compound  space group  functional  remark  result
Ag2LaCu  F-43m  MACE-MPA-0 (machine-learned potential)  doubtful: the cell is unstable against strain in DFT  elastic stiffness coefficient c11 59.59 GPa; elastic stiffness coefficient c12 55.81 GPa; elastic stiffness coefficient c44 -20.40 GPa
rhombohedral Sn2GaSbS5  R3m  r2SCAN+rVV10  doubtful: it relaxed to a cell whose proportions differ from the given one's by over 8%  elastic stiffness coefficient c11 14.35 GPa; elastic stiffness coefficient c12 104.0 GPa; elastic stiffness coefficient c13 15.70 GPa; elastic stiffness coefficient c33 22.99 GPa; elastic stiffness coefficient c44 6.22 GPa
NaHgBiS4  I-4  PET-MAD-S 1.6+D3(BJ) (machine-learned potential)  -  elastic stiffness coefficient c11 20.37 GPa; elastic stiffness coefficient c12 16.13 GPa; elastic stiffness coefficient c13 14.86 GPa; elastic stiffness coefficient c33 17.00 GPa; elastic stiffness coefficient c44 6.17 GPa
hexagonal Ca2SrCl6  P-62m  vdW-DF2  doubtful: the cell is unstable against strain in DFT  elastic stiffness coefficient c11 -15.88 GPa; elastic stiffness coefficient c12 119.7 GPa; elastic stiffness coefficient c13 28.59 GPa; elastic stiffness coefficient c33 54.09 GPa; elastic stiffness coefficient c44 20.73 GPa